DFT results

Formula  Symmetry  System  Method  Remark  Result
C18H6F6N2O4  P21/c  S on F's site, site 4e at 0.33 0.02 0.72  r2SCAN+rVV10 with HSE06 band edges  -  unpaired electrons (charge 0) 1; unpaired electrons (charge -1) 0.00
Cd2Na14O9  P-3, No. 147  Cd_i center  r2SCAN with HSE06 band edges  further charges may be stable  unpaired electrons (charge +2) 0.00; unpaired electrons (charge +1) 1; unpaired electrons (charge 0) 0.00